[r2SCAN meta-GGA] YTiRuO6 [Pmn21]: min ω_opt(Γ) = 78 cm^-1